{"formula": "oxygen interstitial near the heterointerface of an amorphous HfO2 film on amorphous SiO2", "case": "1.0 Å into amorphous HfO2 from interface 2, bonded to 2 Hf + 1 O at charge +2 and to 2 Hf + 1 Si at charge -2", "xc": "DFT (r2SCAN)", "remark": "one site in one model; the glass itself may hold the carrier; the defect moves or rebonds away from this site; the same calculation in HSE06 missed its lab check", "transition level above valence band of amorphous HfO2 (+2/0) [eV]": 0.26}
{"formula": "a-Ga-Zn-O (cation ratio Ga:Zn = 1:2)", "case": "O atom (bonded to 1 Ga and 2 Zn; to 2 Ga and 2 Zn without the defect; 3.14 Å from the defect) at interstitial H (charge -1; as a hydroxyl; nearest metals Zn at 2.4 Å, Zn at 2.5 Å, Zn at 2.6 Å, Zn at 2.6 Å and Ga at 3.2 Å)", "xc": "LAK on r2SCAN geometries", "remark": "such values missed their lab check; a learned potential made the glass; metals trap two of the electrons, and in HSE06 such forms are almost never as stable as charge +1; includes a lasting rearrangement of the glass", "quadrupole coupling C_Q of ¹⁷O [MHz]": 4.37}
{"formula": "gaseous Co(CO)(NCMe)", "case": "name: (acetonitrile)(carbonyl)cobalt", "xc": "ωB97M-V//ωB97X-D3(BJ)", "remark": "not checked against measurements; a ground state's spin is unsure; spin-contaminated", "adiabatic electron affinity (the anion is rearranged) [eV]": 0.51}
{"formula": "Pd2Si", "sg": "P-62m", "case": "Cl trapped at a vacancy of Si, the lowest of the inequivalent Si sites, Cl next to 9 Pd, including the vacancy's formation, Cl taken from Cl2 gas, removed Si referred to the pure element", "xc": "r2SCAN+rVV10 on rescaled r2SCAN geometries", "remark": "not checked against measurements", "solution energy (without zero-point energy) [eV]": 2.06, "solution energy (with zero-point energy from r2SCAN) [eV]": 2.08}
{"formula": "H transfer to the surface (Si2H6* → SiH3SiH2* + H*) on the Si-terminated TaSi2(10-12) slab with a preadsorbed I layer of 6.5 atoms nm⁻²", "case": "periodic surface cell of 1.53 square nanometres", "xc": "RPBE//rev-vdW-DF2", "remark": "the surface itself rearranges; the layer rearranges into a higher form than its reference, and a lower one may exist; the search may have missed a lower arrangement of the layer; any barrier to entering the layer is left out", "energy of the transition state relative to the gas-phase reactant [eV]": 2.14}
{"formula": "bare m-HfO2(001) surface", "case": "F atom (bonded to 2 Hf of the surface; F-surface Hf 2.05 to 2.19 Å) of reacted ClF3 (split into ClF (on O) and 2 × F (on Hf)), areal coverage of 0.95 per square nanometer", "xc": "PBEsol ΔSCF on r2SCAN+rVV10 geometries", "remark": "not checked against measurements; the surface is metastable, as it has a lower form; other products may be lower", "core-level F 1s binding-energy shift (relative to F bonded to Cl in gaseous ClF3, a mean over 3 such atoms) [eV]": -2.01}
{"formula": "β-ZrF4(100) with one extra ZrF4 unit", "case": "reaction Zr* + 4 F* + 4 HBr(g) → ZrBr4(g) + 4 HF(g) at the added Zr atom (originally bonded to 6 F), in-plane supercell area: 1.54 nm2", "xc": "rev-vdW-DF2//r2SCAN+rVV10", "remark": "r2SCAN+rVV10 missed its lab check on which materials etch", "overall reaction energy per atom removed [eV]": 2.19}
{"formula": "antimonselite (Sb2Se3)", "case": "Pd_Sb, 4c site, 5-fold coordinated by selenium, average site–Se distance 2.84 Å", "xc": "r2SCAN+rVV10 with HSE06 band edges", "zero phonon line (electron capture at charge 0) [eV]": 0.71, "relaxation energy (electron capture at charge 0) [eV]": 0.44, "mean phonon energy (electron capture at charge 0) [meV]": 13, "lower bound on the Huang Rhys factor (electron capture at charge 0)": 33.2, "classical barrier to nonradiative capture (electron capture at charge 0) [eV]": 0.04}
{"formula": "the product complex of the gas-phase protolysis Sb(N(CH3)2)3 + N2H4 → Sb(N(CH3)2)2(NH2NH) + HN(CH3)2", "case": "singlet", "xc": "r2SCAN-D4//ωB97X-D3(BJ)", "remark": "not checked against measurements", "enthalpy at 298 K relative to the separated reactants [kJ/mol]": -28.2}
{"formula": "amorphous phase of In-Ga-Zn-O with 4:1:1 cation stoichiometry", "case": "O atom (bonded to 4 In; 2.68 Å from the defect) at an O vacancy holding two H (charge 0; as two H on metals; the missing O was bonded to 3 In; nearest metals In at 2.1 Å, In at 2.2 Å, In at 2.2 Å, In at 3.0 Å and In at 3.4 Å)", "xc": "DFT (r2SCAN)", "remark": "such values missed their lab check; a learned potential made the glass", "quadrupole coupling C_Q of ¹⁷O [MHz]": 2.08, "field-gradient asymmetry η": 0.66}
{"formula": "hydroxylated (001) surface of anatase TiO2 with 4.7 terminal OH groups per nm²", "case": "surface O atom (bonded to Ti, and to Mg of the adsorbate; 0.3 Å below the adsorbate-free surface's top heavy atom) beside the adsorbed product of the step O-H* + MgCp2 → O-Mg(C5H5)* + CpH, areal coverage of 0.78 per square nanometer", "xc": "HSE06 ΔSCF on r2SCAN+rVV10 geometries", "remark": "its lab check passed, but had no case like this; the real surface's full reconstruction is left out; the product may have lower forms", "core-level O 1s binding energy (from the vacuum level of the adsorbate-free surface, calibrated to one measured line) [eV]": 535.12, "core-level O 1s binding-energy shift (relative to the substrate's own line) [eV]": -0.63}
{"formula": "bare Mo(110)", "case": "band of the C-H stretch of CH bonded to two C and two Mo (4 modes per cell) at the reacting site before the step C5H5* + H* → CpH (earlier: CpH dissociates at a bond to H), 1.1 nm² cell", "xc": "r2SCAN+rVV10", "mean length of the stretching bonds [Å]": 1.087, "Cartesian force constant between the bond's two atoms (along the bond) [eV/Å²]": 31.8}
{"formula": "Os2Al3", "sg": "I4/mmm", "case": "free-standing 0.47 nm diameter [100] nanowire, 4 atoms per repeat, as Al2Os2", "xc": "RPBE on rescaled r2SCAN geometries", "remark": "the relaxation wasn't fully converged", "largest atomic magnetic moment [μB]": 0.64, "lowest atomic magnetic moment (negative if opposed to the largest) [μB]": -0.02, "net sum of the atomic magnetic moments (per 4-atom cell) [μB]": 1.23}
{"formula": "hydroxylated rutile SnO2(110), with 4.7 terminal OH and 4.7 bridging OH per nm²", "case": "ordered monolayer of the silanetriol C8H20O3Si (O-H* + R-Si(OH)3 → O-Si(OH)2R* + H2O, R = octyl), 4.66 molecules/nm², 2 per cell", "xc": "BEEF-vdW on rev-vdW-DF2 geometries", "remark": "this kind of calculation missed its lab check; sensitive to the slab's thickness; such changes were mostly too negative; the silanes aren't cross-linked", "change in work function on coating (the step in the vacuum level, with no band bending) [eV]": -0.04}
{"formula": "free-standing (100) slab of polar orthorhombic (Pca21) Hf0.5Zr0.5O2 with 6 cation layers", "case": "Ps ∥ c, alternate-plane Hf/Zr order, 1 × (3 O substituted by 2 N) per face per 26 Å² cell", "xc": "HSE06 on r2SCAN+rVV10 geometries", "remark": "not checked against measurements; the k-mesh can miss a band edge", "electron affinity (polarization's positive face) [eV]": 3.28}
{"formula": "amorphous phase of In-Ga-Zn-O with 5:1:6 cation stoichiometry", "case": "In atom (bonded to 6 O at 2.15 to 2.39 Å), defect-free, melt-quenched sample 5", "xc": "HSE06 on r2SCAN geometries", "remark": "such values missed their lab check, which had only other elements; a learned potential made the glass", "quadrupole coupling C_Q of ¹¹⁵In [MHz]": 237}
{"formula": "HfB2", "sg": "P6/mmm", "case": "Sn_Hf, rich limits from the elemental reference phases or the onset of spontaneous vacancy formation, neglecting secondary compound phases", "xc": "optB86b-vdW on r2SCAN geometries", "remark": "not checked against measurements; may not be converged with the cell's size", "solution energy (Hf-rich, Sn from bulk Sn) [eV]": 7.06, "solution energy (B-rich, Sn from bulk Sn) [eV]": 3.93}
{"formula": "B-Ta2O5", "sg": "C2/c", "case": "Ti on Ta's site", "xc": "hybrid DFT (HSE06)", "remark": "less sure for a partly filled d or f shell; the host's gap is unsure; this method missed its lab check", "transition level above valence band (+1/-1) [eV]": 1.10, "transition level below conduction band (+1/-1) [eV]": 3.65}
{"formula": "Rh2Si", "sg": "Pnma", "case": "N_i–Vac_Rh, 4c-site Rh vacancy, first neighbor Si at 2.47 Å", "xc": "LAK + defect scattering theory", "remark": "not checked against measurements", "residual resistivity in the dilute limit (averaged over directions) [μΩ cm per at.%]": 56.3}
{"formula": "C-doped BP (F-43m, 6.25% of B sites substituted, 2.7×10²¹ cm⁻³)", "case": "regularly spaced neutral dopants, constrained to the pristine r2SCAN cell, no SO coupling", "xc": "HSE06 on r2SCAN geometries", "remark": "not checked against measurements", "Fermi level above the conduction band edge (undoped host with as many electrons in jellium) [eV]": 0.486}
{"formula": "the reaction CH3OH* → CH3O* + H* on Ru(10-15) precovered with 1.2 dmpd per nm²", "case": "1.69 nm² cell, dmpd: 2,4-dimethylpentadienyl", "xc": "rev-vdW-DF2", "remark": "not checked against measurements", "reaction energy (each species adsorbed separately) [eV]": -0.76}
{"formula": "hydroxylated α-Al2O3(0001), with 5.1 terminal OH and 5.1 bridging OH per nm²", "case": "F atom (bonded to Al of the surface; accepting an H bond from O) of reacted HF (split into F (on Al) and H2O (with OH from the slab, with no bond to the surface)), coverage 0.73 per nm²", "xc": "r2SCAN+rVV10", "remark": "other products may be lower", "bond length F-Al (to the surface) [Å]": 1.68, "hydrogen-bond length from H to its acceptor (accepted from O) [Å]": 1.86, "height above the adsorbate-free surface's top heavy atom [Å]": -0.1}
{"formula": "wurtzite ZnO with Se on 2.08% of the anion sites", "case": "stress-free, Zn48O47Se cell, uniform polarization reversal through the layered hexagonal structure", "xc": "DFT (r2SCAN)", "remark": "the same calculation in r2SCAN+rVV10 missed its lab check; real films switch at far lower fields", "intrinsic coercive field from the path's steepest slope (forward) [MV/cm]": 19.8, "intrinsic coercive field from the path's steepest slope (backward) [MV/cm]": 19.9}
{"formula": "heavily doped BP (F-43m) with 1.56% substitution of P by Se ([Se] = 6.7×10²⁰ cm⁻³)", "case": "regularly spaced neutral dopants, constrained to the pristine r2SCAN cell, no SO coupling", "xc": "HSE06 on r2SCAN geometries", "remark": "not checked against measurements", "dopant scattering potential for electrons (rms matrix element times cell volume, between states 0.69 Å⁻¹ apart and 0.04 eV from the band edge) [eV Å³]": 6}
{"formula": "•C≡C3 dangling-bond defect centered on a top-layer Si site near the SiO2/4H-SiC{0001} interface (model 4)", "case": "0.9 Å into the 4H-SiC from interface 1, the Si face, (0001), of 4H-SiC against SiO2, total charge 0, reaction: C-H + NH3 → C-NH2 + H2", "xc": "hybrid DFT (HSE06)", "remark": "one path at one site in one model; the bonds that change differ from those named; not checked against measurements", "forward barrier [eV]": 3.90, "reverse barrier [eV]": 2.94, "reaction energy (final less initial state) [eV]": 0.95}
{"formula": "a-In-Zn-O (cation ratio In:Zn = 1:3)", "case": "Zn atom (bonded to 4 O; 3.09 Å from the defect) at an O vacancy with one H 4.1 Å away (charge -1; as H on metal; the missing O was bonded to 1 In and 3 Zn; the metals nearest to the vacant site are In at 1.4 Å, Zn at 1.8 Å, Zn at 2.1 Å, Zn at 2.7 Å and Zn at 3.3 Å)", "xc": "DFT (r2SCAN)", "remark": "not checked against measurements; a learned potential made the glass; it may ionize in a larger cell; metals trap two of the electrons, and in HSE06 such forms are almost never as stable as charge +1; without the cell's charged background, about 0.2 eV higher per unit of positive charge; with the core hole its sign may differ", "initial-state Zn 1s binding-energy shift (relative to its element's mean in the defect-free film) [eV]": -0.40, "initial-state Zn 1s binding-energy shift (relative to the same atom without the defect) [eV]": -0.34}
{"formula": "beta-Ga2O3", "sg": "C2/m", "case": "Mg on Ga's site next to interstitial Ga, charge +1, spin 1/2, on the Ga site with 6 O at a mean 2.00 Å, about C1 symmetry, nucleus: O with 4 Ga at 1.90 to 2.11 Å, 1.91 Å from the atom with the most spin", "xc": "r2SCAN on HSE06 geometries", "remark": "this charge is never the stable one; in a test radical the isotropic part was over 25% off the all-electron value", "isotropic ¹⁷O hyperfine coupling a [MHz]": -79.2, "axial ¹⁷O hyperfine coupling b (A∥ = a + 2b) [MHz]": -9.34}
{"formula": "α-quartz SiO2", "case": "F_O–Vac_O, total spin moment of 0 μB in the +3 charge state and 1 μB in the +2 charge state, with a metastable structure in the +2 charge state", "xc": "DD-r2SCAN", "remark": "one charge is never the lowest (negative U); the pair isn't bound at some charges; an unsure charge correction; such values missed their lab check", "relaxation energy (charge +3, from the geometry of charge +2) [eV]": 2.38}
{"formula": "gas-phase formation of V(HCOO)Cl3 and HCl from VCl4 and HCOOH by protonolysis", "xc": "collision-limit rate theory on PBE0-D3(BJ)//ωB97X-D3(BJ)", "remark": "the same calculation in ωB97M-V missed its lab check on rates; no saddle was found, and the real rate may be far lower; a second search found a slower path, over a saddle", "log10 of an upper bound on the rate constant in cm³ molecule⁻¹ s⁻¹ (100 °C, high-pressure limit)": -13.6, "log10 of an upper bound on the rate constant in cm³ molecule⁻¹ s⁻¹ (200 °C, high-pressure limit)": -12.8, "log10 of an upper bound on the rate constant in cm³ molecule⁻¹ s⁻¹ (300 °C, high-pressure limit)": -12.3, "log10 of an upper bound on the rate constant in cm³ molecule⁻¹ s⁻¹ (400 °C, high-pressure limit)": -11.8}
{"formula": "GaN", "case": "In_Ga–Mn_Ga, charge +1, spin 3/2, about C1 symmetry, nucleus: In with 4 N at 2.09 to 2.16 Å, part of the defect, 3.21 Å from the atom with the most spin", "xc": "r2SCAN on HSE06 geometries", "remark": "the isotropic part lacks core polarization", "isotropic ¹¹⁵In hyperfine coupling a [MHz]": 35.4, "axial ¹¹⁵In hyperfine coupling b (A∥ = a + 2b) [MHz]": 1.49}
{"formula": "hydrolysis of the Si-Si bond in Si(OH)3-SiF3 (a cluster model of silicon) in aqueous solution", "case": "in neat water with 3 additional explicit waters, associative route", "xc": "ωB97M-V/SMD//B3LYP-D4", "remark": "this method missed its lab check", "Gibbs energy of the product complex relative to the separated reactants (25 °C) [kJ/mol]": -112.3}
{"formula": "C on O's site with added H near the interface of amorphous SiO2 on β-Ga2O3(-201)", "case": "3.2 Å into the β-Ga2O3 from interface 1", "xc": "DFT (r2SCAN)", "remark": "one site in one model; the passivant doesn't stay bonded at the defect; its depth differs with its charge; this method missed its lab check", "O-H bond length (charge state +7) [Å]": 0.967, "harmonic O-H stretch wavenumber (charge state +7) [cm-1]": 3701, "anharmonic O-H stretch wavenumber (charge state +7) [cm-1]": 3512, "harmonic O-D stretch wavenumber (charge state +7) [cm-1]": 2695, "anharmonic O-D stretch wavenumber (charge state +7) [cm-1]": 2594}